Calculations on In2ScY3N6 (Pmmm, orthorhombic) with WC (remark: doubtful: it includes the strain energy of another functional's geometry) yield an energy of mixing ΔE_mix (reference states: Sc2InN3 and Y2InN3, both in space group Pmmm) of 25.71 meV atom⁻¹.